DFT results

With r2SCAN+rVV10//rev-vdW-DF2, we obtain for the reaction Hf(NH2)F2* → Hf(NH)F2* + H* on Hf/N-terminated HfN(100) (remark: this method puts whole depositions too far uphill) an energy of reaction with all species adsorbed separately of -0.35 eV.
Calculations on a Ga atom (bonded to 5 O; 3.30 Å from the defect) at an O vacancy (charge +2; the missing O was bonded to 1 In and 2 Ga; nearest metals Ga at 2.6 Å, In at 2.6 Å, Ga at 2.8 Å, Ga at 3.0 Å and Ga at 3.2 Å) in amorphous indium gallium zinc oxide with an atomic ratio of In:Ga:Zn = 1:4:1 with HSE06 on r2SCAN geometries (remark: such values missed their lab check; a learned potential made the glass) yield a quadrupole interaction constant C_Q of the ⁷¹Ga nucleus of 3.8 MHz.
Calculations on an F atom (bonded to C; one of 6 alike) of intact adsorbed hexafluoroacetylacetone (enol) on adsorbate-free Ta(110) (coverage 0.81 per nm²) with PBEsol ΔSCF on r2SCAN+rVV10 geometries (remark: not checked against measurements) yield a core-level F 1s binding-energy shift (relative to F bonded to C in gaseous Hhfac, a mean over 6 such atoms, after adding the adsorbate-free surface's work function) of -1.89 eV.
With HSE06, we obtain for the P_Si–P_Si pair in sinoite (disilicon dinitride oxide) (charge +1, spin 1/2, about C1 symmetry, nucleus: N with 1 P at 1.66 Å and 2 Si at 1.75 to 1.76 Å, 4.69 Å from the atom with the most spin) (remark: this charge is never the stable one) a ¹⁴N HFC principal value A_ii (lowest in magnitude) of 2.99 MHz, a ¹⁴N A-tensor eigenvalue of intermediate magnitude of 3.04 MHz, an A(¹⁴N) principal value (largest in magnitude) of 6.90 MHz and a core contribution to A_iso(¹⁴N) of -1.16 MHz.